Calculated properties

compound; symmetry; system; method; remark; formation energy [eV]
Al₄PAsSb₂; #1; neutral Sb_P center, 32-atom simulation cell, with respect to the elemental phases; DFT-r2SCAN; doubtful: it includes the strain energy of another functional's geometry; 0.72